Calculated properties

Formula  Space group  System  Theory  Remark  Electron band mass [m_e]  measured
ordered Ba2SiN2BrI0.5Cl0.5  P1  -  PBEsol  -  0.43  -
ScZn3AlO6  R3m  -  SCAN  -  0.35  -
BaCaTiSe4  P21/m  -  PBEsol  -  1.01  -
Cs2Ag2HfS4  C222  -  LDA  -  0.35  -
low quartz (silica)  -  -  GLLB-SC  doubtful: the differences between the cells may be largely numerical noise or rounding  0.55  SiO2 (amorphous): electron mass 0.5 m_e (film, tunnelling effective mass, thermally grown thin oxide, Fowler-Nordheim tunnelling)
ordered Mg0.4Hg0.2Zn0.4S  I-4m2  at the lattice parameters of Mg2HgZn2Se5  r2SCAN  -  0.21  -
barium hexafluorosilicate (BaSiF6)  R-3  -  sX-LDA  -  0.53  -
C50H56F4N4O2  P-1  -  rMS-RPBEl  -  1.81  -
Rb2Ag2HfS4  C222  -  revTPSS  -  0.37  -
BaHfSe3  I4/mcm  -  MS-PBEl  -  0.31  -
LiAlHf2O6  Pmm2  at the lattice parameters of LiAlTi2O6  r2SCAN  -  0.53  -
Ag3HfF7  R3m  -  r2SCAN  -  0.61  -
bismuth selenide (Bi2Se3)  P31c  -  PBEsol+D3(BJ)  -  0.25  Bi2Se3 (trigonal, R-3m): electron mass 0.15 m_e (density-of-states)
ordered Mg0.5Hg0.5S  P3m1  under 2 GPa  r2SCAN  -  0.16  -
Ba2MnP2O8  C2/m  (001) in-plane biaxial strain of +1.6%  HISS  -  0.83  -
Y3ScO6  R-3  (10-10) in-plane biaxial strain of +0.75%  r2SCAN  -  0.58  -